Zr2ZnGa [P4/mmm]; optB88-vdW; near-Fermi-level density of states (DOS, window half-width ≈ 0.2 eV) 0.775 states/eV per atom; avg. Fermi velocity vF 3.490 10⁵ m/s
NbWMo2 [F-43m]; hybrid DFT (HSE06); near-Fermi-level density of states (DOS, window half-width ≈ 0.2 eV) 0.364 states/eV per atom; avg. Fermi velocity vF 9.282 10⁵ m/s; G_Hill 117.9 GPa; aggregate Young's modulus Y (VRH) 309.1 GPa; single-crystal elastic constant C11 493.0 GPa; single-crystal elastic constant C12 161.0 GPa
HfTiSn2 [P4/mmm], on the lattice of HfTiAl2; optB88-vdW; near-Fermi-level density of states (DOS, window half-width ≈ 0.2 eV) 0.478 states/eV per atom; avg. Fermi velocity vF 5.222 10⁵ m/s
Hf3TiCN3 [I4mm]; MS1; near-Fermi-level density of states (DOS, window half-width ≈ 0.2 eV) 0.283 states/eV per atom
MoSe2 [P42/mnm]; SCAN; near-Fermi-level density of states (DOS, window half-width ≈ 0.2 eV) 0.639 states/eV per atom
Zr4RhGa [I422]; MS-PBEl; near-Fermi-level density of states (DOS, window half-width ≈ 0.2 eV) 0.875 states/eV per atom
BaAgGe [P4/nmm]; HSEsol; near-Fermi-level density of states (DOS, window half-width ≈ 0.2 eV) 0.667 states/eV per atom
YLuInO2 [I4mm]; DFT-PBEsol; near-Fermi-level density of states (DOS, window half-width ≈ 0.2 eV) 0.512 states/eV per atom; G_Hill 33.14 GPa; aggregate Young's modulus Y (VRH) 83.92 GPa; single-crystal elastic constant C11 127.2 GPa; single-crystal elastic constant C12 57.86 GPa; single-crystal elastic constant C13 34.55 GPa
BaCd4La [F-43m]; DFT-PBEsol; near-Fermi-level density of states (DOS, window half-width ≈ 0.2 eV) 0.721 states/eV per atom; direction-averaged Drude plasma frequency 3.849 eV; (ρλ)_avg over directions 16.86 10⁻¹⁶ Ω m²
Mg2LaZn2 [I4/mmm], -3% biaxial strain in the (110) plane, other dimensions held; DFT (r2SCAN); near-Fermi-level density of states (DOS, window half-width ≈ 0.2 eV) 0.797 states/eV per atom; strain energy Es 17.40 meV per atom; average of the two in-plane principal stresses (tension taken as positive) -4.305 GPa
AlB2-type ScB2 [P6/mmm], +1.6% biaxial strain in the (0001) plane, other dimensions held; DFT (LDA); near-Fermi-level density of states (DOS, window half-width ≈ 0.2 eV) 0.305 states/eV per atom; avg. Fermi velocity vF 5.989 10⁵ m/s; strain energy Es 8.815 meV per atom; average of the two in-plane principal stresses (tension taken as positive) 8.881 GPa
Ti5VNiPd [Pmm2], +1.5% biaxial strain in the (100) plane; rVV10; near-Fermi-level density of states (DOS, window half-width ≈ 0.2 eV) 1.193 states/eV per atom
SbAu3 [Pmmn]; DFT (LDA); near-Fermi-level density of states (DOS, window half-width ≈ 0.2 eV) 0.370 states/eV per atom
TaSnS3Se [P3m1]; HSE06+D3(BJ); near-Fermi-level density of states (DOS, window half-width ≈ 0.2 eV) 0.329 states/eV per atom
Pt2Au [P-3m1]; r2SCAN+SOC; near-Fermi-level density of states (DOS, window half-width ≈ 0.2 eV) 1.024 states/eV per atom; avg. Fermi velocity vF 4.127 10⁵ m/s
MgY2Al [Fm-3m]; hybrid DFT (HSE06); near-Fermi-level density of states (DOS, window half-width ≈ 0.2 eV) 0.416 states/eV per atom; avg. Fermi velocity vF 5.069 10⁵ m/s